We ran r2SCAN+rVV10 on trigonal Sb2Br9 (P-3m1) and found that its spectral width of the hyperbolic region is 0.31 eV, its C* (CIE L*C*h) is 13, its CIELAB lightness is 34, its colour coordinate a* is 12, its b* component in CIE L*a*b* color space is -5 and its smallest principal plasma frequency ħω_p is 0.75 eV. We ran r2SCAN on tetragonal RbZnAlP2 (I-4m2) and found that its four-phonon scattering rate of heat-carrying phonons normalized to their total rate at 300 K (Boltzmann equation, r2SCAN functional) is 15 %. We ran r2SCAN+rVV10, averaged at 300 K on CsGeIBr2 (Cmcm) and found that its ⟨mh*⟩ is 0.11 m₀. When orthorhombic ZrPtGe (Pnma) is calculated with r2SCAN, the crystal density is 11.60 g/cm³, the energy relative to competing phases is 58 meV per atom, the E_coh is 6.15 eV atom⁻¹ and the electronic DOS g(EF) is 0.07 per eV per atom. We ran r2SCAN, for the best-conducting or the mean polarisation on LiNbO3-type LiReO3 and found that its lowest plasmon excitation energy (polarization-averaged or polarized along the best-conducting direction) is 2.60 eV. We ran HSE06+D3 on monoclinic Bi2S2IBr (P2_1/m) and found that its average volume per atom is 31.1 A^3/atom. When tetragonal HfGeTe (P4/nmm) is calculated with r2SCAN+D4, the calculated band gap is 0.00 eV. We ran r2SCAN on tetragonal BePd2S3 (I-4m2) and found that its average volume per atom is 17.3 A^3/atom. We ran r2SCAN+rVV10 on trigonal Mg3Al6Pb2C5 (P-3m1) (wavelength: 633, thickness: 10) and found that its smallest principal plasma frequency ħω_p is 0.54 eV, its transparency bandwidth above the lowest plasmon energy is 0.00 eV, its optical reflectivity at a wavelength of 633 nm is 24 %, its localized surface plasmon resonance quality factor −ε1/ε2 at 633 nm is 0.00, its CIELAB lightness is 68 and its colour coordinate a* is -11. When tetragonal Rb2(Cl3)(ClO4) (I-42m) is calculated with HSE06, the magnetic moment per atom is 0.00 μB/atom. When orthorhombic HfOBr2 (Imm2) is calculated with r2SCAN, the crystal density is 5.72 g/cm³ and the E_coh is 5.23 eV atom⁻¹. We ran HSE06 on rhombohedral BaSrBiTaO6 (R3) and found that its calculated band gap is 3.80 eV. When orthorhombic Li4Ba2AlP (Pmm2) is calculated with time-dependent LDA, the main peak position of the TDDFT energy-loss function is 10.3 eV. When Co3InSnS2 (R-3m) is calculated with r2SCAN+rVV10, the magnetic moment per atom is 0.00 μB/atom. When rhombohedral Na3YCl6 (sodium yttrium chloride) (R-3) is calculated with r2SCAN, the ε∞ is 2.56. When tetragonal KCu2As (P4/nmm) is calculated with r2SCAN, the calculated band gap is 0.40 eV.